Computed values

LaPtZnAl2 [I4mm, #107], with the lattice vectors of SrPtZnAl2
functional: DFT-PBEsol
density of states within about 0.2 eV of the Fermi level: 0.602 states/eV per atom
Drude plasma energy (mean over directions): 4.580 eV
Drude plasma energy (in the basal plane): 4.908 eV
Drude plasma energy (along c): 3.843 eV
resistivity times mean free path, ρλ (mean over directions): 13.54 10⁻¹⁶ Ω m²
resistivity times mean free path, ρλ (in the basal plane): 11.58 10⁻¹⁶ Ω m²

ScHf3N4 [Pm-3m, #221]
functional: DFT-r2SCAN
density of states within about 0.2 eV of the Fermi level: 0.262 states/eV per atom

Sr2PtCu [R3m, #160], with the lattice vectors of Sr2NiCu
functional: optB88-vdW
density of states within about 0.2 eV of the Fermi level: 0.650 states/eV per atom
mean Fermi velocity: 4.615 10⁵ m/s

CuAl2-type AgIn2
functional: WC
density of states within about 0.2 eV of the Fermi level: 0.402 states/eV per atom

Mg2AuAl3 [R-3m, #166]
functional: DFT-HSE06
density of states within about 0.2 eV of the Fermi level: 0.335 states/eV per atom

NbAg5 [P4/mmm, #123]
functional: DFT-PBEsol
density of states within about 0.2 eV of the Fermi level: 0.531 states/eV per atom
shear modulus (Hill average): 33.79 GPa
Young's modulus (Hill average): 93.53 GPa
elastic constant C11: 234.7 GPa
elastic constant C12: 69.55 GPa
elastic constant C13: 109.1 GPa

FeNi2ZnN [P4/mmm, #123]
functional: LAK
density of states within about 0.2 eV of the Fermi level: 0.446 states/eV per atom
spin polarisation near the Fermi level: -32.39 %
largest spin moment on one atom: 2.759 μB

Lu2In [P6_3/mmc, #194], with the lattice vectors of Y2In
functional: PBEsol+U
density of states within about 0.2 eV of the Fermi level: 1.141 states/eV per atom

Ti2Rh [Fd-3m, #227]
functional: DFT-HSE06
density of states within about 0.2 eV of the Fermi level: 1.270 states/eV per atom

IrPtCu2 [P4mm, #99], with the lattice vectors of IrNiCu2
functional: DFT-r2SCAN
density of states within about 0.2 eV of the Fermi level: 0.793 states/eV per atom
mean Fermi velocity: 3.927 10⁵ m/s
Drude plasma energy (mean over directions): 6.316 eV
Drude plasma energy (in the basal plane): 6.844 eV
Drude plasma energy (along c): 5.100 eV
resistivity times mean free path, ρλ (mean over directions): 7.232 10⁻¹⁶ Ω m²

CdGePAs [R3m, #160]
functional: r²SCAN+SOC
density of states within about 0.2 eV of the Fermi level: 0.150 states/eV per atom
mean Fermi velocity: 3.447 10⁵ m/s

Zr2TiAu [P4_2/mmc, #131]
functional: DFT-HSE06
density of states within about 0.2 eV of the Fermi level: 0.604 states/eV per atom

Zr3Ti3Sn2P [P-62m, #189]
functional: DFT-r2SCAN
density of states within about 0.2 eV of the Fermi level: 0.356 states/eV per atom

TaHfSi [Fmmm, #69], with the lattice vectors of TaNbSi
functional: DFT-HSE06
density of states within about 0.2 eV of the Fermi level: 0.407 states/eV per atom

Mg2NiAu [Fm-3m, #225]
functional: DFT-HSE06
density of states within about 0.2 eV of the Fermi level: 0.327 states/eV per atom
mean Fermi velocity: 10.70 10⁵ m/s
shear modulus (Hill average): 26.19 GPa
Young's modulus (Hill average): 71.70 GPa
elastic constant C11: 98.91 GPa
elastic constant C12: 87.32 GPa

ScO2 [P-1, #2], uniaxial strain ε = +3% along [001]
functional: WC
density of states within about 0.2 eV of the Fermi level: 0.311 states/eV per atom

L12 HfPt3 [Pm-3m]
functional: LAK
density of states within about 0.2 eV of the Fermi level: 0.054 states/eV per atom

LiAuTe [F-43m, #216]
functional: DFT-PBEsol
density of states within about 0.2 eV of the Fermi level: 0.059 states/eV per atom
shear modulus (Hill average): 19.56 GPa
Young's modulus (Hill average): 53.17 GPa
elastic constant C11: 77.57 GPa
elastic constant C12: 55.35 GPa
elastic constant C44: 28.57 GPa

Mg2NbAg3 [P4/mmm, #123], with the lattice vectors of Mg2NbPd3
functional: DFT-HSE06
density of states within about 0.2 eV of the Fermi level: 0.336 states/eV per atom

ZrScAg8 [P4/m, #83]
functional: WC
density of states within about 0.2 eV of the Fermi level: 0.245 states/eV per atom

LaInAlSn [Pmmm, #47]
functional: HISS+SOC
remark: doubtful
density of states within about 0.2 eV of the Fermi level: 0.505 states/eV per atom
mean Fermi velocity: 6.066 10⁵ m/s

Ti4NiAl [I422]
functional: rMS-RPBEl
density of states within about 0.2 eV of the Fermi level: 1.422 states/eV per atom

MoPt2Zn [P4/mmm, #123]
functional: DFT-PBEsol
density of states within about 0.2 eV of the Fermi level: 0.548 states/eV per atom
mean Fermi velocity: 4.748 10⁵ m/s
shear modulus (Hill average): 109.4 GPa
Young's modulus (Hill average): 284.6 GPa
elastic constant C11: 464.2 GPa
elastic constant C12: 88.89 GPa

Ca3Ag2 [P-3m1, #164]
functional: DFT-PBEsol
density of states within about 0.2 eV of the Fermi level: 0.862 states/eV per atom
shear modulus (Hill average): 11.45 GPa
Young's modulus (Hill average): 30.69 GPa
elastic constant C11: 44.87 GPa
elastic constant C12: 26.51 GPa
elastic constant C13: 24.17 GPa